Within evGW0@r2SCAN, LaHBrI in P-3m1 is found to have a calculated band-gap energy of 6.49 eV.
In<sub>3</sub>Bi<sub>3</sub>Se<sub>7</sub>S in R3m (+2.25% equibiaxial strain in (11-20)) was studied in PET-MAD-S 1.6 (machine-learned potential), where its mean atomic volume equals 31.0 Å3/atom.